GGA-PBE gives a (110) slab of C1 Cr2 N1 Nb2 in P4mm (thickness t = 8.6 Å) (remark: doubtful) an electronic density of states near the Fermi level (within about 0.2 eV) of 0.615 states/eV per atom. rev-vdW-DF2 gives a free-standing 2D crystal of CdI2-type FeBr2 in P-3m1 (thickness of 2 layers) an electronic density of states near the Fermi level (within about 0.2 eV) of 0.953 states/eV per atom, a spin polarisation of the electronic states near the Fermi level of -100 % and a maximum site-projected spin moment of 3.452 μ_B. r2SCAN+D3(BJ) predicts that the (311) surface of Al in Fm-3m (3.6 Å film) has an electronic density of states near the Fermi level (within about 0.2 eV) of 0.601 states/eV per atom. r²SCAN predicts that a (10-10) slab of alpha-Ta2C in P-3m1 (thickness t = 16.1 Å) has an electronic density of states near the Fermi level (within about 0.2 eV) of 0.511 states/eV per atom.